Calculated properties

Crystal & Case & Theory & Remark & Barrier to migrate 10 Å from its lowest site [eV] \\
\hline
extra Ga atom in organosilicate glass (SiCOH) with one methyl group to three Si & charge state +1, averaged over cells & PBEsol on r2SCAN geometries & not checked against measurements; the glass is a bond-switching model & 0.50 \\
an extra K atom in amorphous SrTiO3 & charge +1, mean over cells & r2SCAN+rVV10 on r2SCAN geometries & not checked against measurements; a learned potential made the glass; a lower path may be missing & 2.24 \\
interstitial Cu in amorphous GeO2 & charge state +1, averaged over cells & r²SCAN & not checked against measurements; a learned potential made the glass & 0.77 \\
Zn interstitial defect in hydrogenated amorphous silicon nitride with excess Si (SiN:H, 13 at.% H) & charge state 0, averaged over cells & r²SCAN & not checked against measurements; the glass is a bond-switching model & 2.34 \\
interstitial Co in amorphous GeSe2 & charge state 0, averaged over cells & HSE06 on r2SCAN geometries & not checked against measurements; a learned potential made the glass; charge or spin leaves the guest in some cells; the guest binds to a flaw of the glass in some cells; an electronic state is unsure & 1.68 \\
interstitial Ru in amorphous HfAl2O5 & charge state 0, averaged over cells & DD-PBE0 on r2SCAN geometries & not checked against measurements; a learned potential made the glass; an electronic state is unsure; a lower path may be missing; a saddle is unconfirmed & 3.03 \\
extra Li atom in porous organosilicate glass (SiCOH) with two methyl groups to three Si & charge state 0, averaged over cells & r2SCAN+rVV10 on r2SCAN geometries & not checked against measurements; the glass is a bond-switching model & 0.43 \\
an extra Ba atom in organosilicate glass (SiCOH) with one methyl group to each Si & charge +2, mean over cells & DD-PBE0 on r2SCAN geometries & not checked against measurements; the glass is a bond-switching model; a saddle is unconfirmed & 1.34 \\
interstitial Ni in amorphous CaMgSi2O6 & charge state 0, averaged over cells & HSE06 on r2SCAN geometries & not checked against measurements; a learned potential made the glass & 2.04 \\
an extra Ge atom in amorphous Al2O3 & charge +2, mean over cells & r²SCAN & not checked against measurements; a learned potential made the glass; a lower path may be missing; a saddle is unconfirmed & 3.70 \\
one extra Al atom in a BPSG network with three B and two P to every 14 Si & charge state +1, averaged over cells & DD-PBE0 on r2SCAN geometries & not checked against measurements; the glass is a bond-switching model & 5.34 \\
extra Mg atom in porous organosilicate glass (SiCOH) with two methyl groups to three Si & charge state +2, averaged over cells & r2SCAN+rVV10 on r2SCAN geometries & not checked against measurements; the glass is a bond-switching model & 1.92 \\
one Tl interstitial in carbon-doped oxide (SiCOH) with one in four bridges being CH2 & charge state +1, averaged over cells & r2SCAN+rVV10 on r2SCAN geometries & not checked against measurements; the glass is a bond-switching model & 0.98 \\
interstitial Na in amorphous ZrSiO4 & charge state +1, averaged over cells & r²SCAN & not checked against measurements; a learned potential made the glass & 1.65 \\
an extra Li atom in amorphous SiOₓ with x = 1.75 & charge +1, mean over cells & PBEsol on r2SCAN geometries & not checked against measurements; the glass is a bond-switching model & 0.67 \\
one Ge atom dissolved in the fluorosilicate dielectric (SiOF) with 7% F & charge state +1, averaged over cells & r²SCAN & not checked against measurements; the glass is a bond-switching model & 0.71 \\
an extra Ir atom in organosilicate glass (SiCOH) with two methyl groups to three Si & charge +1, mean over cells & PBEsol on r2SCAN geometries & not checked against measurements; the glass is a bond-switching model; a saddle is unconfirmed; a lower path may be missing & 3.00 \\
interstitial Al in amorphous HfSiO4 & charge state +3, averaged over cells & HSE06 on r2SCAN geometries & not checked against measurements; a learned potential made the glass & 3.21 \\
interstitial In in amorphous Al2O3 & charge state +1, averaged over cells & HSE06 on r2SCAN geometries & not checked against measurements; a learned potential made the glass; a lower path may be missing & 4.11 \\
interstitial Sn in amorphous InGaZnO4 & charge state +4, averaged over cells & r2SCAN+rVV10 on r2SCAN geometries & not checked against measurements; a learned potential made the glass; a lower path may be missing & 3.73 \\
interstitial Zn in amorphous Al2SiO5 & charge state +2, averaged over cells & HSE06 on r2SCAN geometries & not checked against measurements; a learned potential made the glass & 2.26 \\
an extra Ru atom in amorphous AlN & charge 0, mean over cells & PBEsol on r2SCAN geometries & not checked against measurements; a learned potential made the glass; an electronic state is unsure & 3.25 \\
interstitial Mo in amorphous InGaZnO4 & charge state +5, averaged over cells & r2SCAN+rVV10 on r2SCAN geometries & not checked against measurements; a learned potential made the glass; charge or spin leaves the guest in some cells; a saddle is unconfirmed; a lower path may be missing & 6.93 \\
interstitial Tl in amorphous InGaZnO4 & charge state +1, averaged over cells & HSE06 on r2SCAN geometries & not checked against measurements; a learned potential made the glass; charge or spin leaves the guest in some cells; an electronic state is unsure; a lower path may be missing & 2.54 \\
interstitial Co in amorphous Al2O3 & charge state 0, averaged over cells & r2SCAN+rVV10 on r2SCAN geometries & not checked against measurements; a learned potential made the glass; charge or spin leaves the guest in some cells & 2.14 \\
interstitial Li in amorphous CaMgSi2O6 & charge state +1, averaged over cells & r²SCAN & not checked against measurements; a learned potential made the glass & 1.11 \\
interstitial Al in amorphous Y2Si2O7 & charge state +1, averaged over cells & HSE06 on r2SCAN geometries & not checked against measurements; a learned potential made the glass; a lower path may be missing; charge or spin leaves the guest in some cells; an electronic state is unsure & 4.47 \\
interstitial Sc in amorphous Al2O3 & charge state +3, averaged over cells & PBEsol on r2SCAN geometries & not checked against measurements; a learned potential made the glass; a lower path may be missing & 3.77 \\
an extra Ir atom in amorphous Al2O3 & charge 0, mean over cells & r2SCAN+rVV10 on r2SCAN geometries & not checked against measurements; a learned potential made the glass; a lower path may be missing & 2.96 \\
interstitial Zn in amorphous InGaZnO4 & charge state +2, averaged over cells & PBEsol on r2SCAN geometries & not checked against measurements; a learned potential made the glass; a lower path may be missing & 1.81 \\
added Ba atom in a-SiN:H (H content 20 at.%) & charge state 0, averaged over cells & r²SCAN & not checked against measurements; the glass is a bond-switching model; a lower path may be missing; may be too low, as a lower state was found & 4.16 \\
an extra Cu atom in amorphous GeSe2 & charge +1, mean over cells & r²SCAN & not checked against measurements; a learned potential made the glass; the guest binds to a flaw of the glass in some cells & 0.88 \\